[DFT-PBEsol] orthorhombic Ca-Cu-In compound CaCuIn2 (Cmcm), (130) face: vacuum work function = 3.63 eV
[DFT-r2SCAN] Sc2SnTe4 (Pnma), (100) surface: E_vac − E_VBM = 5.06 eV
[HSE06+D3] AsSe2 (C2): lattice contribution to the a-axis thermal conductivity at 300 K (HSE06 + BTE) = 2.21 W/(m K), κ_lat along the b axis at 300 K from the phonon Boltzmann equation in HSE06 = 2.22 W/(m K), c-axis lattice thermal conductivity at 300 K from the Boltzmann transport equation with HSE06 = 1.06 W/(m K), HSE06-BTE ratio of four-phonon to total scattering for heat-conducting modes at T = 300 K = 12.8 %, lattice thermal conductivity along the most conductive direction at 300 K from the Boltzmann transport equation with HSE06 = 2.22 W/(m K), cutoff MFP giving half of the total lattice thermal conductivity at 300 K by the BTE with the HSE06 hybrid functional = 13.3 nm
[DFT-HSE06] rhombohedral barium lanthanum oxide (Ba3La4O9) (R3): calculated bandgap = 4.40 eV